Calculated properties

PET-OMAD-S+D3(BJ) (machine-learned potential) predicts that YAl3N4 (R-3m) has an average volume per atom of 9.5 Å^3/atom. DFT (PBE) predicts that Se substituting for Cl in Mg2PCl (R3m) (1 in 7) has a lattice parameter along the a axis of 4.216 Å, a lattice constant c of 20.41 Å, an avg. dopant–NN distance (4 neighbors) of 2.617 Å and a change in cell volume per atom of 0.653 %. DFT (PBEsol) gives WMo (Imma) an electronic density of states near the Fermi level (within about 0.2 eV) of 0.526 states/eV per atom. r2SCAN meta-GGA predicts that Al-site Hg (site 2 of 4) in ordered AlAs$_{0.875}$Sb$_{0.125}$ (C2) (1 in every 16 substituted) has a lattice parameter along the a axis of 12.85 Å, a lattice parameter b of 5.770 Å, a lattice constant c of 11.54 Å, an avg. dopant–NN distance (4 neighbors) of 2.653 Å and a change in cell volume per atom of 1.095 %. optB88-vdW gives a 2D sheet of Hf$_{2}$ZrS$_{2}$Se$_{4}$ (Cm) (number of layers: 2) a hole effective mass (harmonic mean over directions) of 0.210 m0. DFT (PBEsol) gives Sc2TaNbO8 (Immm) an average volume per atom of 11.8 Å^3/atom. PET-MAD-S 1.6 (machine-learned potential) predicts that Se-site C in PdTeSe (P3m1) (1 in every 9 substituted) has a substitution energy E$_{sub}$ of 4.67 eV. optB88-vdW predicts that a 2D sheet of SnSSe (P2/m) (number of layers: 5) has a calculated min. direct gap of 0.863 eV. vdW-DF2 gives the (11-20) facet of RuCuAl$_{4}$ (R-3m) (4.1 Å thick film) a work function of 4.17 eV. DFT (PBEsol) gives a (111) slab of Fe$_{3}$Ge (thickness ~8 Å, Ni replacing the outermost Fe atoms) a magnetic moment per atom of 0.91 μB per atom. HSE06@PBE predicts that the (010) facet of Li$_{4}$AlTaO$_{6}$ (Amm2) (5.2 Å thick film) has a calculated VBM–CBM gap of 5.17 eV. As measured, GaP (F-43m) has a surface energy of 2 J/m² (single crystal, (111) face, indentation bend fracture). r²SCAN+D3(BJ) predicts that the (10-10) facet of 2H-GaP (13.3 Å thick film) (remark: doubtful: it includes the strain energy of another functional's geometry) has a specific surface energy of 0.94 J/m^2. DFT (PBE) predicts that As-site Sn in CaMg$_{2}$As$_{2}$ (P-3m1) (1 in every 12 substituted) (remark: doubtful) has a total spin moment per cell of 0.186 Bohr magnetons and a max. atomic spin moment m$_{s}$ of 0.022 Bohr magnetons. WC predicts that neutral Fe on the Bi site (site 1 of 2) in LaBi$_{2}$FeO$_{6}$ (R3) (30 atoms per supercell) has a total spin moment per cell of 20 Bohr magnetons and a max. atomic spin moment m$_{s}$ of 3.980 Bohr magnetons. DFT-LDA predicts that a neutral vacant B site (next to 1 As and 3 Sb) in B$_{2}$SbAs (R3m) (32 atoms per supercell) (remark: doubtful) has a total spin moment per cell of 0.247 Bohr magnetons and a max. atomic spin moment m$_{s}$ of 0.083 Bohr magnetons. r2SCAN meta-GGA predicts that the (010) facet of ordered GeS$_{0.5}$Te$_{0.5}$ (Cm) (12.1 Å thick film) (remark: doubtful: it includes the strain energy of another functional's geometry) has a specific surface energy of 0.25 J/m^2.